crystal; symmetry; functional; orientation-averaged shear modulus G [GPa]; polycrystalline elastic modulus E [GPa]; effective isotropic Poisson ratio; C11 [GPa]; C12 [GPa]; C13 [GPa]; experiment
MgCu2; Fd-3m; AM05; 42.8; 113; 0.314; 146; 78.6; 78.6; shear modulus 36 GPa (Voigt average from measured stiffnesses), C11 125 GPa, C12 71.7 GPa